First-principles data

The recoil ejection of MoO6S from the surface of monolayer of MoS2, then modified (added O: 5.7 per nm²) (whole MoO$_{6}$S group kicked along the outward surface normal, 1 Mo–O bond to the surface, group's Mo atom 2.66 Å below the topmost atom, 1.40 nm² cell, 0 K) was studied in r²SCAN, where its mean Bader charge on the bonded O neighbors before the kick equals -1.04 e.